Calculated properties

Formula & Symmetry & System & Theory & Remark & Result \\
\hline
HfF$_4$(100) surface & - & ligand transfer F* + Al(CH3)3 → CH3* + AlF(CH3)2, which hands CH3 to a top Hf atom (originally bonded to 6 F; already with 2 CH3 in place of as many F), 1.52 nm² cell & r²SCAN+rVV10 & the ligand ends on another atom; the product has a lower form & C-Hf distance in the product between the atoms that were meant to bond 3.90 angstrom \\
alpha-quartz O$_2$Si & - & ($\mathrm{P_{Si}}$ + $\mathrm{P_{Si}}$) complex, net spin 0 μB at charge +2 and 1 μB at charge +1 & HISS & one charge is never the lowest (negative U); the pair isn't bound at some charges; one vibration describes it poorly; such values missed their lab check & mean number of phonons emitted (Huang–Rhys factor) on relaxing in charge state +2 from the charge +1 geometry 100; effective phonon energy ħΩ in charge state +2, along the +2/+1 configuration coordinate 38 meV; effective phonon energy ħΩ in charge state +1, along the +2/+1 configuration coordinate 36 meV; photoluminescence linewidth at 0 K for recombination of a valence-band hole with the defect in charge state +1 0.81 eV \\
atomic H adsorbed on bare diamond(100), with symmetric dimers (2×1) & - & coverage 0.99 per nm² & r²SCAN+rVV10 & - & vacuum level shift ΔE$_{vac}$ due to adsorption -0.19 eV \\
Ru2Al3 & I4/mmm & P trapped at a vacancy of Al, the lowest of the inequivalent Al sites, P next to 5 Ru and 5 Al & r²SCAN & - & net Bader charge of phosphorus -0.68 e; QTAIM atomic basin volume of P 14.9 Å³ \\
wurtzite AlN with Zn on 16.7% of the cation sites and Hf on 16.7% of the cation sites & - & (0001) film at -1% biaxial strain, one quasi-random Al32Zn8Hf8N48 cell, uniform polarization reversal through the layered hexagonal structure & r²SCAN & not checked against measurements & ΔE$_{sw}$ (switching barrier) 387.0 meV per formula unit; ΔE(reversed − initial), same dopant site occupancy -8.0 meV per formula unit; c-axis spontaneous polarization, half the polarization change on switching 126.1 μC cm⁻² \\
interstitial H in amorphous In-Ga-Sn oxide (In:Ga:Sn = 1:1:1) & - & - & r²SCAN & a learned potential made the glass; not checked against measurements; some of its traps are shallow in r2SCAN, and may ionise in a larger cell & standard deviation among sites of the energy of the hydroxyl form with two neighbouring trapped electrons minus that of the hydride form in the -1 charge state 0.20 eV \\
GaN & - & ($\mathrm{Cd_{Ga}}$ + $\mathrm{Ge_{Ga}}$) complex, charge +1, spin 1/2, about C1 symmetry, nucleus: N with 3 Ga at 1.94 to 1.95 Å and 1 Cd at 2.27 Å, with the most spin & r²SCAN on HSE06 geometries & in a test radical the isotropic part was over 25% off the all-electron value & a$_{iso}$(¹⁴N) 25.2 MHz; dipolar hyperfine coupling T of ¹⁴N (A∥ = A$_{iso}$ + 2T) 18.5 MHz \\
amorphous InGaZnO$_4$ with 6.9 OH/nm² & - & band of the Si-H stretch of SiH3 bonded to O (the 2nd highest in wavenumber of 3 such; one mode per cell) at the reacting site before the step O-H* + O-SiH3* → (O)2SiH2* + H2 (earlier: SiH3(NiPr2) binds at O-H and loses NiPr2 as HNiPr2), 1.2 nm² cell & GGA-PBEsol & not checked against measurements; one small patch, and a learned potential made the glass; rough, from few k-points & total in-plane IR intensity per cell (both components added) 57 km/mol \\
cubic Ni$_3$Si & Pm$\bar{3}$m & L12 structure, in tension along [111], other stresses relaxed & r²SCAN & - & lowest phonon frequency at 5% tensile strain (small-supercell wavevectors, translational modes excluded, negative if imaginary) 1.23 THz; lowest phonon frequency at 7.5% tensile strain (small-supercell wavevectors, translational modes excluded, negative if imaginary) 0.39 THz \\
fluorinated m-HfO$_2$($\bar{1}$11) slab with 18.3 F atoms per nm² of surface & - & surface Hf atom (bonded to 5 F and 2 O, and to N of the adsorbate; 1.1 Å below the adsorbate-free surface's top heavy atom) beside intact adsorbed Zr(NMe2)4, coverage 0.76 per nm² & HSE06 ΔSCF on r²SCAN+rVV10 geometries & its lab check passed, but had no case like this; the surface is metastable, as it has a lower form; a bond of the surface opens; less sure for a transition metal in a compound & binding energy offset of the hafnium 4f7/2 photoemission peak from the substrate's own peak 1.36 eV \\
Si & - & ($\mathrm{Sb_{Si}}$ + $\mathrm{Te_{Si}}$) complex, in its lowest form at each charge & HSE & the pair may not be bound & Ω$_{rel}$ for q = +2 with E$_F$ at the valence-band maximum 25.2 Å³; V$_{rel}$ (q = +2, E$_F$ = CBM) 19.5 Å³; rate of change of the formation energy with equibiaxial tensile strain in (001), charge +2, Fermi level at the top of the valence band -194 meV/%; strain derivative of the defect formation energy for uniaxial stress along [110] (tensile strain positive), charge state +2, E$_F$ at the VBM, minimum over defect orientations -106 meV/%; maximum strain derivative of the defect formation energy over orientations, uniaxial tension along [110], charge state +2, Fermi level at the VBM -75 meV/% \\
polar Pca2_1 Hf$_{0.5}$Zr$_{0.5}$O$_2$(001) slab between the Ti faces of two TiN(111) electrodes shorted together & - & 8 cation planes thick, ordered alloy, rock-salt TiN strained to fit the film, abrupt single-domain model, polarization counted from cubic fluorite, with Y in place of all the outermost cations and 1/2 O removed for each outermost cation at its top interface, polarized toward the top interface & HSE06 band edges on the r²SCAN+rVV10 line-up & this method missed its lab check & electron Schottky barrier height with polarization pointing away from the interface 1.25 eV; electron barrier Φ$_e$ at the interface with positive bound polarization charge 0.94 eV; E$_F$ − E$_V$ at the interface that the polarisation points away from 4.50 eV; φ$_{Bp}$ at the interface where P points from the film into the electrode 4.81 eV \\
the reaction SiHCl3* → SiHCl2* + Cl* on Si-terminated NiSi2(111) precovered with 8.7 Cl per nm² & - & 1.15 nm² cell & RPBE//rev-vdW-DF2 & the surface itself rearranges; the barrier may be too high, as the path starts above the reactants' lowest state; the layer rearranges into a higher form than its reference, and a lower one may exist; the reactant is unbound in this method, so this means little & forward activation barrier from the adsorbed reactant 4.35 eV \\
gaseous Ga2(C11H23NO3)2(Me)2 (C11H23NO3 has SMILES COCCN(CC(C)(C)[O-])CC(C)(C)[O-]) & - & from the crystal with space group P-1, 1 formula unit per primitive cell, hypothetical packing copied from the Al analogue & rev-vdW-DF2 & - & electric dipole moment 0.00 D; average Ga–O bond length 1.950 angstrom; average Ga–C bond length 1.973 angstrom; average Ga–N bond length 2.377 angstrom \\
4H-SiC (P63mc) at a substitutional S doping level of 7.6×10²⁰/cm³ (1.56% of Si lattice sites) & - & periodic array of neutral dopants, site beside 4 C (hexagonal), at the undoped r2SCAN lattice, site symmetry m, no spin-orbit coupling & HSE06 on r²SCAN geometries & not checked against measurements; another form is close in energy, and other methods may prefer it & valence band edge shift due to doping (lowest split component) -0.365 eV; spectral weight carried by the lowest component of the split valence band maximum 8 %; doping-induced shift of the second-lowest VBM-derived level -0.018 eV; VBM spectral weight (second split component from the bottom) 48 %; doping-induced shift of the third-lowest split valence band edge level 0.112 eV; spectral weight of the third-lowest level into which the valence band edge splits 36 % \\
arsenic-substituted Al$_{0.67}$Sc$_{0.33}$N in the layered hexagonal structure held planar, with 4.17% of anion sites occupied by As & - & stress-free, one quasi-random Al32Sc16N46As2 cell & r²SCAN+rVV10 & - & average Bader charge of Al 2.50 e; average Bader charge of Sc 1.86 e; average Bader charge of N -2.30 e; average Bader charge of As -1.91 e \\
Mo_Si defect near the amorphous SiO$_2$/1L MoS$_2$ interface & - & 6.9 Å into the amorphous SiO2 from interface 2, at a site bonded to 4 O & HISS & one site in one model; one charge is only metastable; includes a wider rearrangement of the stack; the same calculation in HSE06 missed its lab check & trap energy above the valence band of 1L MoS$_2$, 0/-1 transition 4.09 eV \\
alpha-quartz GeO$_2$ & - & $\mathrm{La_{i}}$, in the lowest form on its migration path & GGA-PBEsol & a rival form or path lies close; depends on the cell's size; not checked against measurements & lowest eigenvalue of the elastic dipole tensor in charge state +3, with the Fermi level at the VBM (positive for lattice expansion) -0.6 eV; middle of the three eigenvalues of the elastic dipole P, charge state q = +3, Fermi level pinned at the VBM, P > 0 for expansion 5.6 eV; highest principal component of the elastic dipole tensor, P$_{max}$ (charge state +3, Fermi level at the valence band maximum, positive for expansion of the host) 11.6 eV \\
gaseous Al(CH3CH(CH3)O)(CH3)Br & - & - & ωB97X-D3(BJ) & - & electric dipole moment 1.18 D \\
hexagonal B$_2$Hf & P6/mmm & Zr diffusion by exchange with a vacancy, on Hf's site, paired with a vacancy of Hf & optB86b-vdW on r²SCAN geometries & not checked against measurements; may not be converged with the cell's size & solute–vacancy binding energy (positive = attractive) -0.01 eV \\
amorphous Ga-Zn oxide (Ga:Zn = 1:1) & - & O atom (of a hydroxyl; neighbours Zn at 1.96 Å (which has 4 O), Zn at 2.04 Å (4 O), Zn at 2.12 Å (4 O); H at 0.979 Å; 0.98 Å from the defect) at interstitial H (charge +1; as a hydroxyl; nearest metals Zn at 2.4 Å, Zn at 2.4 Å, Zn at 2.6 Å, Ga at 2.7 Å and Zn at 2.7 Å), 1 eV broadening, energy scale calibrated to ZnO's measured peak & r²SCAN with half a core hole & such values missed their lab check; a learned potential made the glass; includes a lasting rearrangement of the glass & O K-edge absorption threshold (taken at a cross-section of 0.25 Mb) 534.17 eV; centroid energy of the O K-edge absorption spectrum between 528 and 548 eV 540.20 eV; energy of the 1st of 2 peaks in the oxygen K-edge X-ray absorption spectrum 539.6 eV; absorption peak position E$_{peak}$ at the O K edge (peak 2 of 2) 543.0 eV \\
amorphous gallium zinc oxide with an atomic Ga:Zn ratio of 2:1 & - & Ga atom (bonded to 5 O; 3.15 Å from the defect) at an O vacancy holding two H (charge +2; as one H on metal and a hydroxyl; the missing O was bonded to 2 Ga and 2 Zn; nearest metals Ga at 1.7 Å, Ga at 2.3 Å, Zn at 2.4 Å, Zn at 2.5 Å and Ga at 3.5 Å) & LAK on r²SCAN geometries & such values missed their lab check; a learned potential made the glass & ⁷¹Ga C_Q 16.0 MHz \\
the reaction SiH2Cl2* → SiH2Cl* + Cl* on Si-terminated C54-TiSi2(111) precovered with 15.4 F per nm² & - & 1.36 nm² cell & harmonic transition-state theory on RPBE//rev-vdW-DF2 & the layer has a lower arrangement that the search missed; the surface itself rearranges; counts from the reactant's rearranged layer; may include a further rebuilding of the surface & base-10 logarithm of the reaction probability per incident gas molecule at 300 °C, if not blocked by the layer -30.8 \\
amorphous In-Ga-Zn-O (In:Ga:Zn = 4:1:1) & - & O atom (bonded to 1 In and 2 Zn; 3.40 Å from the defect) at an O vacancy (charge 0; the missing O was bonded to 2 In and 1 Ga; nearest metals In at 1.3 Å, In at 1.9 Å, Ga at 2.6 Å, Zn at 3.1 Å and In at 3.9 Å) & LAK on r²SCAN geometries & such values missed their lab check; a learned potential made the glass & ¹⁷O quadrupole coupling C_Q (eQV_zz/h) 5.00 MHz \\
Cr segregated to the Σ3(110) twist grain boundary of bcc Mo & - & substituting on the most compressed Mo site, one solute atom per 0.84 nm² & r²SCAN & this method missed its lab check & energy of the segregated solute minus that of the solute on a substitutional site in bulk Mo -0.02 eV \\
hafnon (HfO$_4$Si) & - & ($\mathrm{F_{O}}$ + $\mathrm{Y_{Hf}}$) complex, charge 0, atom: Y with 7 O at 2.15 to 2.39 Å and 1 F at 2.32 Å, part of the defect & HSE06 ΔSCF on r²SCAN geometries & such values missed their lab check, which had only other elements & Y 3d core-level binding energy shift relative to substitutional Y on the Hf site in charge state -1 0.64 eV \\
monoclinic ZrO2 & P21/c & Pd on Zr's site, net spin 1 μB at charge -1 and 0 μB at charge -2, in a metastable form at charge -1 & HSE & such energies were too low in their lab check & photon energy of vertical emission on electron capture at charge -1, if radiative 2.02 eV; vertical optical ionization energy, electron to the conduction band, initial charge state -2 4.37 eV \\
cubic W & Im$\bar{3}$m & W-site Pt at an edge dislocation with b ∥ ⟨100⟩, Burgers vector ⟨100⟩, line along ⟨011⟩, glide plane (011), one defect per 8.9 Å of line & GGA-PBEsol & - & d$_{NN}$(Pt) in the bulk 2.77 angstrom; Löwdin partial charge of Pt in bulk material 0.41 e \\
h-BN & - & ($\mathrm{Al_{B}}$ + $\mathrm{N_{B}}$) complex, at the measured lattice, charge +1, spin 1/2, about C1 symmetry, nucleus: N with 1 N at 1.40 Å and 2 B at 1.47 to 1.52 Å, 1.4 Å from the atom with the most spin & HSE & - & ¹⁴N principal hyperfine coupling constant (smallest in magnitude) -4.80 MHz; principal component of A(¹⁴N) with the second-largest magnitude -5.25 MHz; principal ¹⁴N hyperfine coupling constant of largest magnitude 11.6 MHz; core contribution to A$_{iso}$(¹⁴N) -4.45 MHz \\
gaseous AlMe3(py) & - & name: trimethyl(pyridine)aluminium & G0W0@ωB97X-D3(BJ)//ωB97X-D3(BJ) & not checked against measurements & electron binding energy of occupied level 8, numbered downward from the highest with degenerate levels taken together 14.0 eV; electron binding energy of occupied level 9, numbered downward from the highest with degenerate levels taken together 14.8 eV; electron binding energy of occupied level 10, numbered downward from the highest with degenerate levels taken together 15.7 eV; electron binding energy of occupied level 11, numbered downward from the highest with degenerate levels taken together 17.1 eV; electron binding energy of occupied level 12, numbered downward from the highest with degenerate levels taken together 17.2 eV; electron binding energy of occupied level 13, numbered downward from the highest with degenerate levels taken together 18.8 eV \\
amorphous Hf2Si2O5N2 & - & reaction Si-N + HCl → Si-Cl + H-N of one molecule with one Si-N bond, at one 1.72 Å bond picked as typical, with the attacked Si bonded to 2 O and 2 N, and the leaving N to 3 Si at angles of 109° and 128° to the bond & transition-state theory on r²SCAN+rVV10 & not checked against measurements; a learned potential made the glass; other bonds change too; includes the molecule's move from another atom, where it may react more easily; the attacked bond doesn't fully break; no tunnelling or back reaction & pre-exponential factor including the ZPE term at 25 °C (log10 of the value in s⁻¹) 13.7; pre-exponential factor including the ZPE term at 400 °C (log10 of the value in s⁻¹) 13.1; pre-exponential factor including the ZPE term at 900 °C (log10 of the value in s⁻¹) 13.0 \\
(0001)-oriented hexagonal La$_2$O$_3$ with a hydroxylated surface (OH coverage: 10.0 nm⁻²) & - & band of the O-H stretch of OH bonded to three La (2 modes per cell) at the reacting site before the step O-H* + SiMe3(NMe2) → O-SiMe3* + HNMe2, 1.2 nm² cell & rev-vdW-DF2 & such values missed their lab check in r2SCAN+rVV10; one of several forms of this termination & mean harmonic wavenumber weighted by IR intensity 3685 cm^-1 \\